DFT results

4H-SiC (P63mc), Si on C's site next to interstitial F, on the hexagonal site of C, net spin 0 μB at charge +1 and 1 μB at charge 0, in a metastable form at charge +1 by HISS (remark: one charge is never the lowest (negative U); this method missed its lab check) -> (0/1+) donor level above the valence band 2.27 eV, (0/1+) donor level below the conduction band 1.41 eV
MgAl2O4 spinel (Fd-3m), Ti on Al's site by DD-RSH-CAM (remark: less sure for a partly filled d or f shell; the host's gap may be too wide; this method missed its lab check) -> (0/1+) donor level above the valence band 4.98 eV, (0/1+) donor level below the conduction band 4.26 eV, (1-/0) acceptor level above the valence band 7.58 eV, (1-/0) acceptor level below the conduction band 1.66 eV